First-principles data

Task: estimate the ωB97M-V//ωB97X-D3(BJ) result for the gas-phase dissociative ionization e⁻ + V(O)Me3 → VMe3 + O⁺ + 2 e⁻ (remark: not checked against measurements; unsure, as CCSD(T) disagrees).
Answer: thermochemical threshold at 0 K 20.05 eV

Task: estimate the PBE0-D3(BJ)//ωB97X-D3(BJ) result for the gas-phase dissociative electron attachment e⁻ + ZrCl3(NHMe) → ZrCl2(NHMe) + Cl⁻ (remark: not checked against measurements).
Answer: thermochemical threshold at 0 K 1.43 eV

Task: estimate the ωB97M-V//ωB97X-D3(BJ) result for the gas-phase dissociative ionization e⁻ + GeMe2(CF3) → GeMe2⁺ + CF3 + 2 e⁻ (remark: not checked against measurements).
Answer: thermochemical threshold at 0 K 9.97 eV

Q: What does r2SCAN-D4//ωB97X-D3(BJ) give for the gas-phase dissociative electron attachment e⁻ + InH2(SMe) → InH2 + SMe⁻ (remark: not checked against measurements)?
A: The thermochemical threshold at 0 K is 1.29 eV.

Task: estimate the B2GP-PLYP-D3(BJ)//ωB97X-D3(BJ) result for the electron-attachment-induced cleavage of vapor-phase CF2ClCF2Cl into neutral CF2ClCFCl and the atomic fluorine anion (parent molecule: 1,2-dichlorotetrafluoroethane) (remark: not checked against measurements).
Answer: thermochemical threshold at 0 K 1.45 eV

Q: What does B2GP-PLYP-D3(BJ)//ωB97X-D3(BJ) give for the reaction SnF4(PH3)(g) + e⁻ → SnF3(PH3)⁻(g, weakly bound fragment complex) + F(g) (remark: not checked against measurements)?
A: The thermochemical threshold at 0 K is 0.72 eV.

Task: estimate the r2SCAN-D4//ωB97X-D3(BJ) result for the gas-phase dissociative electron attachment e⁻ + PhNO2 → Ph⁻ + NO2 (parent molecule: nitrobenzene) (remark: not checked against measurements).
Answer: thermochemical threshold at 0 K 2.00 eV

Q: What does r2SCAN-D4//ωB97X-D3(BJ) give for dissociative electron attachment to gas-phase TiCl2(NH2)2 producing TiCl2(NH2)⁻ and NH2 (remark: not checked against measurements)?
A: The thermochemical threshold at 0 K is 2.44 eV.

Task: estimate the r2SCAN-D4//ωB97X-D3(BJ) result for electron-impact ion-pair formation from gas-phase HfCl4(CO) giving HfCl3(CO)⁺ and Cl⁻ (remark: not checked against measurements).
Answer: thermochemical threshold at 0 K 8.27 eV

Task: estimate the PBE0-D3(BJ)//ωB97X-D3(BJ) result for SiF2(OSiH3)⁻ formation by electron attachment to gas-phase SiF3(OSiH3) with loss of a neutral fluorine atom (remark: not checked against measurements).
Answer: thermochemical threshold at 0 K 4.65 eV

Task: estimate the r2SCAN-D4//ωB97X-D3(BJ) result for electron-impact cracking of RuO3F2 gas to RuO3F⁺ + F + 2e⁻ (remark: not checked against measurements; the double hybrid and the other functionals disagree).
Answer: thermochemical threshold at 0 K 12.37 eV

Q: What does r2SCAN-D4//ωB97X-D3(BJ) give for the gas-phase dissociative ionization e⁻ + AsH(NMe2) → AsH⁺ + NMe2 + 2 e⁻ (remark: not checked against measurements)?
A: The thermochemical threshold at 0 K is 12.02 eV.